{"compound": "thermal ALD of Mo on Mo(321) from MoCp(CO)2(NO), then H2O", "system": "doses: 10 Pa for 2 s then 100 Pa for 10 s, with 5 s purges", "method": "a mean-field microkinetic model on rev-vdW-DF2 (worse than guessing on published processes)", "remark": "this model missed its lab check; every site acts as a step edge in the model; the model has no sink for the precursor's carbon, so any that stays limits growth; saturation is unsure, as dense layers rebuild the surface; self-limited growth", "net per-cycle Mo growth at 400 °C [atoms/nm²]": 4.2}